PBEsol ΔSCF on r²SCAN+rVV10 geometries run on hydroxylated m-ZrO2(-111) slab with 4.5 bridge-bonded OH per nm² of surface, surface O atom (bonded to 3 Zr, and to Si of the adsorbate; 0.8 Å below the adsorbate-free surface's top heavy atom) beside intact adsorbed Si(OEt)4, adsorbate coverage of 0.75 per nm² (remark: its lab check passed, but had no case like this; a bond of the surface opens) finished: O 1s binding energy (referenced to the vacuum level of the adsorbate-free surface, calibrated to one measured line) = 535.69 eV, ΔE_B(O 1s) relative to the substrate line = 0.86 eV
r²SCAN ΔSCF on r²SCAN+rVV10 geometries run on α-cristobalite SiO2(101) surface with 4.9 single silanol groups per nm², O atom (in C5H5MgO3; bonded to 2 O) of the adsorbed product of the step O-Mg(C5H5)* + O3 → O-Mg(C5H5O3)* (earlier: MgCp2 binds at O-H and loses Cp as CpH), adsorbate coverage of 0.61 per nm² (remark: its lab check passed, but had no case like this; the product may have lower forms; less sure, as electrons probably drifted into a level that the hole pulls down) finished: O 1s binding energy (referenced to the vacuum level of the adsorbate-free surface, calibrated to one measured line) = 539.33 eV, ΔE_B(O 1s) relative to the substrate line = 1.35 eV, final-state term of ΔE_B(O 1s) relative to the substrate peak = -0.86 eV
r²SCAN ΔSCF on r²SCAN+rVV10 geometries run on hydroxylated (0001) surface of wurtzite ZnO with 5.6 bridging OH groups per nm², surface O atom (bonded to H and 2 Zn; accepting an H bond from O; 0.2 Å above the adsorbate-free surface's top heavy atom) beside the adsorbed product of the step O-H* + InMe2(dmp) → O-InMe(dmp)* + CH4 (dmp = 3-dimethylaminopropyl), adsorbate coverage of 0.92 per nm² (remark: its lab check passed, but had no case like this; the slab has an unscreened polarization field; the slab's own field lowers the top's lines by roughly 0.2 eV against the substrate's; the product may have lower forms) finished: O 1s binding energy (referenced to the vacuum level of the adsorbate-free surface, calibrated to one measured line) = 534.45 eV, ΔE_B(O 1s) relative to the substrate line = 1.17 eV, O 1s initial-state shift vs. the substrate line = 0.22 eV